First-principles data

Q: What does r2SCAN ΔSCF on r2SCAN+rVV10 geometries give for a B atom (bonded to 4 H and B; 2.5 Å above the adsorbate-free surface's top heavy atom) of intact adsorbed B2H6 on monoclinic HfO2(001) after fluorination, with 7.6 F atoms/nm² in bridge sites (adsorption density 0.95 nm⁻²) (remark: its lab check passed, but had no case like this; one of several forms of this termination; the surface is metastable, as it has a lower form; at best metastable, as a reacted form is lower)?
A: The core-level B 1s binding energy (from the vacuum level of the adsorbate-free surface, calibrated to one measured line) is 196.10 eV.

Task: estimate the PBEsol ΔSCF on r2SCAN+rVV10 geometries result for a B atom (in B2H6; bonded to 3 H, and to O of the surface) of reacted B2H6 (rearranged) on hydroxylated wurtzite ZnO(0001) surface with 5.6 OH per nm² in bridge sites (adsorption density 0.92 nm⁻²) (remark: its lab check passed, but had no case like this; the slab has an unscreened polarization field; the slab's own field lowers the top's lines by roughly 0.2 eV against the substrate's; other products may be lower).
Answer: core-level B 1s binding energy (from the vacuum level of the adsorbate-free surface, calibrated to one measured line) 193.68 eV

Task: estimate the HSE06 ΔSCF on r2SCAN+rVV10 geometries result for a B atom (in BH3; bonded to 3 H, and to C and Si of the surface) of reacted BH3 (turned into CH6B (with CH3 from the slab, on Si)) on α-cristobalite SiO2(101) with 2.4 OSiMe3 and 2.4 OH per nm² (coverage 0.61 per nm²) (remark: its lab check passed, but had no case like this; one of several forms of this termination; other products may be lower).
Answer: core-level B 1s binding energy (from the vacuum level of the adsorbate-free surface, calibrated to one measured line) 193.94 eV

Q: What does HSE06 ΔSCF on r2SCAN+rVV10 geometries give for a B atom (bonded to 3 Cl, and to O of the surface) of intact adsorbed BCl3 on amorphous Si2N2O with 1.7 NH2, 3.4 OH and 3.4 NH per nm² (coverage 0.85 per nm²) (remark: its lab check passed, but had no case like this; one small patch, and a learned potential made the glass; the surface is metastable, as it has a lower form; a bond of the surface opens)?
A: The core-level B 1s binding energy (from the vacuum level of the adsorbate-free surface, calibrated to one measured line) is 197.10 eV.